- fluorinated monoclinic HfO2(-111), with 18.3 F per nm²: HSE06//r²SCAN+rVV10 (remark: the surface is metastable, as it has a lower form; a thin slab's edges, which may be those of its other face) E_VBM − E_vac -10.55 eV, conduction band minimum relative to the vacuum level -4.21 eV
- monolayer 1T-HfS2: HSE06+D3(BJ)//r²SCAN+rVV10 (remark: a thin slab's edges, which may be those of its other face) valence band maximum relative to the vacuum level -7.02 eV, conduction band minimum relative to the vacuum level -4.89 eV